{"compound": "TiRuP (titanium ruthenium phosphide)", "space_group": "P-62m", "system": "r2SCAN-optimized geometry", "method": "HSE06 + Boltzmann transport with a constant relaxation time", "remark": "the same calculation in r2SCAN missed its lab check on Hall coefficients for a constant mean free path; a component's sign depends on the scattering that is assumed; so anisotropic that a polycrystal's value can lie far from the mean", "ordinary low-field Hall coefficient R_H for B ∥ a at 295 K (negative for electrons) [×10⁻¹⁰ m³/C]": 2.76, "R_H (ordinary, B → 0, B ∥ c, T = 295 K, negative if electron-like) [×10⁻¹⁰ m³/C]": 12.5, "ordinary ⟨R_H⟩ (295 K, B → 0, orientation average) [×10⁻¹⁰ m³/C]": 6.00}
{"compound": "the gas-phase dissociative electron attachment e⁻ + MoF5(OH) → MoF4(OH)⁻ + F", "method": "ωB97M-V//ωB97X-D3(BJ)", "remark": "not checked against measurements", "thermochemical onset at 0 K [eV]": 0.33}
{"compound": "amorphous In-Ga-Zn-O (In:Ga:Zn = 1:1:4)", "system": "Zn atom (bonded to 4 O at 1.92 to 2.00 Å), quenched, defect-free, sample ID 4", "method": "HSE06 on r2SCAN geometries", "remark": "such values missed their lab check; a learned potential made the glass", "C_Q(⁶⁷Zn) [MHz]": -14.8}
{"compound": "single Cu atom on free-standing ML 1H-WSe2 with an in-plane Se divacancy, both vacancies in the top face at adjacent sites", "system": "as adsorbed, incident from above, supercell with 79 atoms in the sheet", "method": "r2SCAN+rVV10", "HOMO energy relative to the vacuum level on the atom's side [eV]": -4.66, "LUMO energy relative to the vacuum level on the atom's side [eV]": -4.22}
{"compound": "third intermediate in the aqueous cleavage of the Si-N bond of Si(NH2)2-NH in the ring Si(NH2)2NH(SiH2NH)2 (a cluster model of silicon nitride) by acid hydrolysis with H3O⁺", "system": "3 further explicit waters, etchant at 1 mol/L, associative path; at this point: adduct", "method": "ωB97M-V/SMD//B3LYP-D4", "Wiberg bond order between the central Si and the leaving N": 0.71, "IAO atomic charge at the Si centre [e]": 1.75, "IAO charge on the leaving N [e]": -1.18, "Wiberg bond order of the new Si–O bond": 0.79}
{"compound": "Al,F-codoped polar orthorhombic HfO2 (Pca2₁) with Al on 12.5% of cation sites and F on 6.25% of anion sites", "system": "zero external stress, one Hf28Al4O60F4 SQS supercell, one domain, index 1 for the long axis and 3 for the polar axis, pointing along P relative to fluorite", "method": "PBEsol", "remark": "not checked against measurements; a more distorted form of the stress-free polar phase is lower", "effective thin-film piezoelectric constant d33,f, clamped in plane, along c [pm/V]": -4.13}
{"compound": "wet-etch step in which aqueous NH2O⁻ breaks the Si-O bond of the SiO2 cluster model Si(OSiH3)2(OH)-OSiH3", "system": "with 3 extra explicit water molecules and 1 M etchant, via an associative route", "method": "LC-ωPBE-D3(BJ)/SMD//B3LYP-D4", "remark": "this method missed its lab check; B3LYP-D4 and ωB97M-V disagree, so the saddle may be misplaced; a lower path may exist", "largest free energy barrier at 25 °C measured from the reactants or any preceding minimum [kJ/mol]": 67.6, "log10(k_Eyring/s⁻¹) per bond at 25 °C with 1 mol/L etchant": 0.9}
{"compound": "Ir(CH2CHCH2)3 on Ir(111)", "method": "optB88-vdW//rev-vdW-DF2", "remark": "the same calculation in rev-vdW-DF2 missed its lab check", "adsorption energy, with more negative values meaning stronger binding [eV]": -1.41, "E_form (ref. Ir(s), CH4(g), H2(g)) [eV]": 9.28}